| crystal | symmetry | method | electron work function [eV] |
|---|---|---|---|
| MgTi$_4$Co$_5$ (110) | P4/mmm | r2SCAN | 4.25 |